{"compound": "zinc-blende CdTe", "space_group": "F-43m", "system": "under +1.12% shear between [001] and [110]", "method": "PBEsol", "strain energy Es [meV atom⁻¹]": 0.265, "τ [GPa]": 0.222}
{"compound": "KInP2S6", "space_group": "Imm2", "method": "r2SCAN", "remark": "doubtful", "harmonic mean of the directional hole effective masses [m0]": 0.945}